First-principles data

According to HSE06 with spin–orbit coupling, holes in MgZnTe2 in P-4m2 has a Seebeck coefficient at 600 K and a carrier concentration of 1e+18 cm⁻³ of 594 uV/K, a Seebeck coefficient at 600 K and a carrier concentration of 1e+19 cm⁻³ of 396 uV/K, a Seebeck coefficient at 600 K and a carrier concentration of 1e+20 cm⁻³ of 208 uV/K and a Seebeck coefficient at 600 K and a carrier concentration of 1e+21 cm⁻³ of 73 uV/K.